DFT results

Q: What does r²SCAN+rVV10 give for Pca2₁ ZrO2 with 6.25% Ba on cation sites, compensated by vacancies on 3.12% of O sites (clamped to the polar phase's (001) plane at +2% biaxial strain, in its own lowest orientation, one quasi-random Zr30Ba2O62 cell) (remark: not checked against measurements)?
A: The shortest axis of the pseudocubic unit cell is 5.014 Å, the middle pseudocubic lattice parameter is 5.157 Å and the longest pseudocubic lattice constant is 5.422 Å.

Q: What does PBEsol give for the antipolar Pbca phase of HfO2 with La substituted on 6.25% of the cation sites and 1.56% of the O sites vacant for charge compensation (clamped to the polar phase's (111) plane at -2% biaxial strain, in its own lowest orientation, one quasi-random Hf30La2O63 cell) (remark: not checked against measurements)?
A: The shortest axis of the pseudocubic unit cell is 4.982 Å, the middle pseudocubic lattice parameter is 5.049 Å and the longest pseudocubic lattice constant is 5.212 Å.

Q: What does r²SCAN+rVV10 give for monoclinic (P21/c) Hf0.5Zr0.5O2 with Gd on 12.5% of cation sites and F on 6.25% of anion sites (stress-free, one quasi-random Hf14Zr14Gd4O60F4 cell) (remark: not checked against measurements)?
A: The shortest axis of the pseudocubic unit cell is 5.181 Å, the middle pseudocubic lattice parameter is 5.238 Å and the longest pseudocubic lattice constant is 5.331 Å.